DFT results

[r2SCAN with HSE06 band edges] Bi2MgO4 (C2/m), Mg vacancy defect (Vac_Mg): number of unpaired spins in charge state +3 = 1, number of unpaired spins in charge state +1 = 1, number of unpaired spins in charge state 0 = 0.00, number of unpaired spins in charge state -2 = 0.00
[r2SCAN with HSE06 band edges] Li5TaO5 (C2/m), F on O's site, site 4i at 0.16 0 0.82 (remark: further charges may be stable): number of unpaired spins in charge state +1 = 0.00, number of unpaired spins in charge state 0 = 1